CuRh<sub>3</sub> in R-3m, (11-20) surface plane, 13.3 Å slab
functional: HSE06 hybrid DFT
calculated bandgap energy: 0.00 eV

InCuHf<sub>2</sub> in I4/mmm, (100) surface plane, 4.4 Å slab
functional: HSE06 hybrid DFT
calculated bandgap energy: 0.26 eV

AgCu6 in Immm, (100) surface, 3.9 Å film
functional: HSE06 hybrid DFT
calculated bandgap energy: 0.00 eV

chalcopyrite Ga<sub>0.5</sub>Al<sub>0.5</sub>As, (110) surface plane, 18.0 Å slab
functional: DFT-LDA
calculated bandgap energy: 0.92 eV